First-principles data

Task: estimate the RPBE//r²SCAN+rVV10 result for the reaction Ga* + CH3OH(g) → Ga(OCH3)* + H* (on O) at a top Ga atom (originally bonded to 3 O) on Ga2O3(010) (β phase, bare surface) (1.37 nm² surface cell) (remark: not checked against measurements; the surface is metastable, as it has a lower form).
Answer: ΔE_rxn for the ligand-uptake step -1.85 eV

Q: What does rev-vdW-DF2//r²SCAN+rVV10 give for the reaction Zr(OCH3)3* + F* + CH3OH(g) → Zr(OCH3)4* + HF(g) at a top Zr atom (originally bonded to 6 F) on β-ZrF4 (100) surface (1.54 nm² surface cell) (remark: not checked against measurements; a state may be metastable)?
A: The ΔE_rxn for the ligand-uptake step is 0.51 eV.

Task: estimate the HSE06-D3(BJ)//r²SCAN+rVV10 result for the reaction La(NMe2)2* + F* + HNMe2(g) → La(NMe2)3* + HF(g) at a top La atom (originally bonded to 9 F) on LaF3(0001) facet (1.33 nm² surface cell) (remark: not checked against measurements; a state may be metastable).
Answer: ΔE_rxn for the ligand-uptake step 2.06 eV

Task: estimate the HSE06-D3(BJ)//r²SCAN+rVV10 result for the reaction Ni(acac)* + Hacac(g) → Ni(acac)2* + H* (on O) at a top Ni atom (originally bonded to 5 O) on NiO(100) at zero adsorbate coverage (1.38 nm² surface cell) (remark: not checked against measurements; crowded by its periodic images).
Answer: ΔE_rxn for the ligand-uptake step -1.19 eV

Task: estimate the RPBE//r²SCAN+rVV10 result for the reaction Hf* + F* + HCl(g) → HfCl* + HF(g) at a top Hf atom (originally bonded to 6 F) on amorphous HfF4 (1.39 nm² cell) (remark: not checked against measurements; one site of one small amorphous model).
Answer: ΔE_rxn for the ligand-uptake step 0.33 eV

Task: estimate the RPBE//r²SCAN+rVV10 result for the reaction Al(acac)* + F* + Sn(acac)2(g) → Al(acac)2* + SnF(acac)(g) at the added Al atom (originally bonded to 5 F) on α-AlF3(01-12) + 1 AlF3 (1.92 nm² surface cell) (remark: not checked against measurements; a state may be metastable).
Answer: ΔE_rxn for the ligand-uptake step -1.19 eV

Task: estimate the HSE06-D3(BJ)//r²SCAN+rVV10 result for the reaction Hf(tfac)3* + Htfac(g) → Hf(tfac)4* + H* (on O) (tfac = trifluoroacetylacetonate) at a top Hf atom (originally bonded to 5 O) on amorphous HfO2 at zero adsorbate coverage (1.19 nm² surface cell) (remark: not checked against measurements; a state may be metastable; crowded by its periodic images; one patch of a glass that a learned potential made).
Answer: ΔE_rxn for the ligand-uptake step -0.49 eV

Q: What does RPBE//r²SCAN+rVV10 give for the reaction Zr(tfac)2* + Htfac(g) → Zr(tfac)3* + H* (on O) (tfac = trifluoroacetylacetonate) at a top Zr atom (originally bonded to 6 O) on bare monoclinic ZrO2(-111) (1.33 nm² cell) (remark: not checked against measurements; a state may be metastable; crowded by its periodic images; the last uptake includes an O atom's return to its site)?
A: The ΔE_rxn for the ligand-uptake step is 1.99 eV.

Q: What does rev-vdW-DF2//r²SCAN+rVV10 give for the reaction Y(CH3)* + F* + Al(CH3)3(g) → Y(CH3)2* + AlF(CH3)2(g) at a top Y atom (originally bonded to 8 F) on YF3(010) (1.66 nm² cell) (remark: not checked against measurements)?
A: The ΔE_rxn for the ligand-uptake step is 0.82 eV.

Q: What does RPBE//r²SCAN+rVV10 give for the reaction Mg(THF)* + THF(g) → Mg(THF)2* at a top Mg atom (originally bonded to 5 Cl) on MgCl2(10-14) facet (1.56 nm² surface cell) (remark: not checked against measurements; a state may be metastable)?
A: The ΔE_rxn for the ligand-uptake step is 0.53 eV.

Task: estimate the rev-vdW-DF2//r²SCAN+rVV10 result for the reaction Ag(PMe3)* + PMe3(g) → Ag(PMe3)2* at a top Ag atom (originally bonded to 4 Cl) on AgCl(100) facet (1.81 nm² surface cell) (remark: not checked against measurements; a state is an ion pair, not a neutral adsorbed molecule; a state may be metastable; the whole slab distorted, so it may not be the real surface).
Answer: ΔE_rxn for the ligand-uptake step -0.83 eV

Q: What does rev-vdW-DF2//r²SCAN+rVV10 give for the reaction La(CH3)2* + Cl* + CH4(g) → La(CH3)3* + HCl(g) at a top La atom (originally bonded to 8 Cl) on LaCl3(10-10) facet (1.96 nm² surface cell) (remark: not checked against measurements)?
A: The ΔE_rxn for the ligand-uptake step is 3.36 eV.

Task: estimate the ωB97M-V//r²SCAN+rVV10 result for the reaction Zr* + Hdmae(g) → Zr(dmae)* + H* (on O) (dmae = 2-dimethylaminoethoxide) at a top Zr atom (originally bonded to 6 O) on clean (-111)-oriented slab of monoclinic ZrO2 (1.33 nm² surface cell) (remark: not checked against measurements).
Answer: ΔE_rxn for the ligand-uptake step -2.86 eV

Q: What does rev-vdW-DF2//r²SCAN+rVV10 give for the reaction Li* + F* + HI(g) → LiI* + HF(g) at a top Li atom (originally bonded to 5 F) on LiF(100) facet (1.18 nm² surface cell) (remark: not checked against measurements)?
A: The ΔE_rxn for the ligand-uptake step is 0.57 eV.

Q: What does ωB97M-V//r²SCAN+rVV10 give for the reaction Sc* + F* + HCl(g) → ScCl* + HF(g) at a top Sc atom (originally bonded to 6 F) on hexacoordinate site on the (100) face of ScF3 (1.62 nm² surface cell) (remark: not checked against measurements)?
A: The ΔE_rxn for the ligand-uptake step is -0.02 eV.

Q: What does r²SCAN+rVV10 give for the reaction Si* + Hhfac(g) → Si(hfac)* + H* (on O) at a top Si atom (originally bonded to 4 O) on amorphous SiO2 with 1.4 free OH per nm² (1.45 nm² cell) (remark: not checked against measurements; a state may be metastable; one patch of a glass that a learned potential made; the site is in a strained three-membered ring; the surface is metastable, as it has a lower form)?
A: The ΔE_rxn for the ligand-uptake step is -1.45 eV.

Task: estimate the HSE06-D3(BJ)//r²SCAN+rVV10 result for the reaction Zr* + F* + Al(CH3)3(g) → Zr(CH3)* + AlF(CH3)2(g) at a top Zr atom (originally bonded to 6 F) on β-ZrF4(-111) (1.80 nm² cell) (remark: not checked against measurements).
Answer: ΔE_rxn for the ligand-uptake step 0.34 eV

Q: What does ωB97M-V//r²SCAN+rVV10 give for the reaction Zn* + NH3(g) → Zn(NH3)* at a top Zn atom (originally bonded to 4 F and 1 O) on (10-10) surface of fluorinated wurtzite-type ZnO, 11.9 F atoms/nm² (1.34 nm² surface cell) (remark: not checked against measurements; the surface is metastable, as it has a lower form)?
A: The ΔE_rxn for the ligand-uptake step is -1.07 eV.

Q: What does rev-vdW-DF2//r²SCAN+rVV10 give for the reaction AlCl2* + F* + HCl(g) → AlCl3* + HF(g) at a top Al atom (originally bonded to 3 N and 3 F) on AlN(0001), with three F for every four top Al atoms (1.33 nm² cell) (remark: not checked against measurements; the polar slab has an unscreened field)?
A: The ΔE_rxn for the ligand-uptake step is 0.02 eV.

Task: estimate the r²SCAN+rVV10 result for the reaction Al* + F* + SiH4(g) → AlH* + SiH3F(g) at a top Al atom (originally bonded to 4 F and 2 O) on amorphous-state AlOF (reconstructed surface, 1.39 nm² cell) (remark: not checked against measurements; one site of one small amorphous model).
Answer: ΔE_rxn for the ligand-uptake step 0.85 eV

Task: estimate the rev-vdW-DF2//r²SCAN+rVV10 result for the reaction Sn* + F* + SiH4(g) → SnH* + SiH3F(g) at a top Sn atom (originally bonded to 5 O and 1 F) on fluorinated rutile SnO2(110) (9.3 F/nm²) (1.29 nm² surface cell) (remark: not checked against measurements; a state may be metastable; sensitive to the slab's thickness).
Answer: ΔE_rxn for the ligand-uptake step -0.77 eV

Task: estimate the HSE06-D3(BJ)//r²SCAN+rVV10 result for the reaction ZnI* + F* + SiI4(g) → ZnI2* + SiFI3(g) at a top Zn atom (originally bonded to 5 F) on ZnF2(110) facet (1.65 nm² surface cell) (remark: not checked against measurements; a state may be metastable).
Answer: ΔE_rxn for the ligand-uptake step -0.70 eV

Task: estimate the r²SCAN+rVV10 result for the reaction Al(hfac)* + Hhfac(g) → Al(hfac)2* + H* (on O) at a top Al atom (originally bonded to 3 O) on bare amorphous Al2O3 (1.11 nm² cell) (remark: not checked against measurements; a state may be metastable; crowded by its periodic images; one patch of a glass that a learned potential made).
Answer: ΔE_rxn for the ligand-uptake step -1.89 eV

Q: What does r²SCAN+rVV10 give for the reaction Ni* + Cl* + CH3COOH(g) → Ni(CH3COO)* + HCl(g) at a top Ni atom (originally bonded to 5 Cl) on NiCl2(10-14) facet (1.44 nm² surface cell) (remark: not checked against measurements)?
A: The ΔE_rxn for the ligand-uptake step is 0.25 eV.